Calculated properties

The neutral point defect V_{Cr} (13-fold site) in tetragonal IrCr5 (space group P4/mmm) (24 atoms per supercell) was studied in r2SCAN (remark: doubtful), where its density of states within about 0.4 eV of the Fermi energy equals 0.596 states/eV per atom, its DOS spin polarization near EF equals 68.94 %, its M_tot per cell equals 6.805 Bohr magnetons and its maximum local spin moment equals 2.916 Bohr magnetons. Within r2SCAN, tetragonal Rh2Mg2Sr (space group I4/mmm) is found to have a density of states within about 0.4 eV of the Fermi energy of 0.479 states/eV per atom. Within r2SCAN, the point defect Ta_{Pd} in face-centered cubic Pd (dopant: Ta, 3.7%) is found to have a density of states within about 0.4 eV of the Fermi energy of 1.366 states/eV per atom. Within r2SCAN, TiAlN (space group I-4m2) is found to have a density of states within about 0.4 eV of the Fermi energy of 0.541 states/eV per atom. trigonal Fe2NbBa3O9 (space group P-3m1) was studied in r²SCAN-L, where its density of states within about 0.4 eV of the Fermi energy equals 0.236 states/eV per atom, its DOS spin polarization near EF equals -43.25 % and its maximum local spin moment equals 3.153 Bohr magnetons. Within HSE06, the point defect Se_{As} (site 2 of 3) in triclinic In6As5Sb (space group P-1) (1 out of 10) is found to have a density of states within about 0.4 eV of the Fermi energy of 0.361 states/eV per atom. Within LDA, Bi substituting for Ru in RuB (space group P-6m2) (1 in 18) is found to have a density of states within about 0.4 eV of the Fermi energy of 0.349 states/eV per atom. Within r2SCAN, the point defect W_{Nb} (next to 4 C and 1 N) in tetragonal Nb2Zr2CN (space group P4mm) (1 out of 8) is found to have a density of states within about 0.4 eV of the Fermi energy of 0.635 states/eV per atom. The point defect Sc_{Cr} (12-fold site) in cubic Cr23C6 (space group Fm-3m) (1 out of 23) was studied in MS-B86bl, where its density of states within about 0.4 eV of the Fermi energy equals 0.792 states/eV per atom. Within r²SCAN+SOC, the neutral point defect V_{Si} (3-fold site) in monoclinic Au2Y2Si3 (space group P2_1/m) (28 atoms per supercell) is found to have a density of states within about 0.4 eV of the Fermi energy of 0.295 states/eV per atom. Pb substituting for Sn in Ca5Sn2Sb (space group Fmmm) (1 in 8) was studied in r²SCAN-L, where its density of states within about 0.4 eV of the Fermi energy equals 0.312 states/eV per atom. In substituting for Mg (site 2 of 2) in SrMg2Pt (space group R3m) (12.5% In) was studied in PBEsol, where its density of states within about 0.4 eV of the Fermi energy equals 0.529 states/eV per atom.